- WRu2Al in Fm-3m, no. 225, (110) facet, 8.6 Å thick: r2SCAN meta-GGA calculated VBM–CBM gap 0.00 eV
- Ti2WNi in P4/mmm, (110) surface, 4.4 Å film: r2SCAN+rVV10 calculated VBM–CBM gap 0.00 eV